Computed values

| formula | case | functional | remark | result |
|---|---|---|---|---|
| an isolated pair of neutral Kr and Pt atoms | lowest electronic state found, head-on collision, by centre-of-mass energy | scalar-relativistic MP2 | not checked against measurements; lacks spin-orbit coupling, which matters here | distance of closest approach r$_0$ at E = 1 eV 1.973 Å; distance of closest approach r$_0$ at E = 3 eV 1.848 Å; distance of closest approach r$_0$ at E = 10 eV 1.654 Å; distance of closest approach r$_0$ at E = 30 eV 1.437 Å; distance of closest approach r$_0$ at E = 100 eV 1.177 Å |
| O–F pair (neutral atoms, isolated) | lowest state found, impact parameter b = 0, vs. E$_{cm}$ | scalar-relativistic ωB97M-V | not checked against measurements | distance of closest approach r$_0$ at E = 3000 eV 0.1465 Å |